DFT results

We ran r2SCAN on the (1 1 0) face of Ta12MoO33 (space group #5) and found that its surface energy is 1.1 J/m². When weberite-type Ba2U2O7 is calculated with r2SCAN+U (remark: the magnetic order is undecided), the maximum atomic magnetic moment μ_max is 0.90 μ_B, the μ_0M_s is 0.00 T and the E(lowest non-FM order) − E(FM) is -3 meV per magnetic atom. We ran Boltzmann equation in the hybrid HSE06, with In's mass set to 27 on Y3InN2 (space group #194) (temperature: 300, mass of: In, mass: 27.0) (remark: without scattering by electrons; metallic, and in good metals electrons carry most of the heat; the lattice part leaves out scattering by electrons, so may be too high) and found that its κL along b at 300 K (BTE, HSE06, one element's mass modified) is 10.55 W/(m K) and its HSE06 phonon thermal conductivity in the c direction at 300 K from the Boltzmann transport equation with the mass of one atomic species changed is 5.14 W/(m K). We ran PBEsol on Sr7In3N2 (space group Cmmm) and found that its incompressibility is 37 GPa. When clinopyroxene zinc metasilicate (space group #15) is calculated with r2SCAN, the lattice thermal conductivity along the most conductive direction at 300 K (BTE, r2SCAN) is 5.69 W/(m K). When Y4TeS2 (space group #166) is calculated with r2SCAN+rVV10, the ΔHf is -1.7 eV per atom. We ran HSE06 on BaPbAl4O8 (space group #6) and found that its net magnetization is 0.0 Bohr magnetons per atom. We ran r2SCAN, for the best-conducting or the mean polarisation on Li2IrIn (space group #216) and found that its energy of the first plasmon for the polarisation of highest conductivity or averaged over polarisations is 5.60 eV.